First-principles data

Pd<sub>2</sub>CuSn (P4/mmm); rev-vdW-DF2; electronic density of states near the Fermi level (within about 0.2 eV) 0.411 states/eV per atom; Fermi-surface average of v<sub>F</sub> 6.689 10⁵ m/s
MoB (I4<sub>1</sub>/amd), ε_[001] = +1%, uniaxial; LDA; electronic density of states near the Fermi level (within about 0.2 eV) 0.339 states/eV per atom